1. Hf-Ir-Pt-Sn compound Hf3IrPt2Sn3 (space group Imm2, No. 44), no spin: DFT-PBE enthalpy of formation -0.9 eV per atom
2. MnV3O6 (space group P1): r2SCAN+U enthalpy of formation -2.4 eV per atom
3. barium beryllium sulfide Ba3BeS4 (space group I-43m, No. 217): DFT-HSE06 enthalpy of formation -1.8 eV per atom
4. Co3Be2P (space group P-3m1): DFT-r2SCAN enthalpy of formation -0.4 eV per atom
5. B2 SmTl: DFT-PBE enthalpy of formation -0.4 eV per atom
6. manganese ruthenium bromide Mn2RuBr7 (space group C2/m, No. 12): DFT-r2SCAN enthalpy of formation -0.9 eV per atom
7. strontium manganese oxide Sr5Mn2O9 (space group Imm2, No. 44): r2SCAN+U enthalpy of formation -2.7 eV per atom
8. copper pyroarsenate (Cu2As2O7) (space group C2/m, No. 12): DFT-r2SCAN enthalpy of formation -1.1 eV per atom
9. akimotoite (magnesium metasilicate) (space group R-3, No. 148): DFT-PBE enthalpy of formation -2.7 eV per atom [measured: formation enthalpy = -1509 kJ/mol, or -3.128 eV/atom (akimotoite, 298 K)]
10. Mn-Fe-Ir-Pt compound MnFe2Ir2Pt (space group C2/m, No. 12): DFT-r2SCAN enthalpy of formation -0.3 eV per atom
11. CaScZrN3 (space group P3m1): DFT-r2SCAN enthalpy of formation -1.9 eV per atom
12. BSZr2 MAX phase: DFT-PBE enthalpy of formation -1.2 eV per atom
13. potassium iridium selenide KIrSe2 (space group R-3m, No. 166): DFT-PBE enthalpy of formation -0.6 eV per atom
14. scandium rhodium silicide ScRhSi (space group P-62m, No. 189): DFT-r2SCAN enthalpy of formation -1.1 eV per atom
15. rubidium copper oxide RbCuO2 (space group Cmcm, No. 63), no spin: DFT-r2SCAN enthalpy of formation -1.1 eV per atom
16. cesium nickel oxide Cs3NiO3 (space group Cmcm, No. 63): DFT-r2SCAN enthalpy of formation -1.3 eV per atom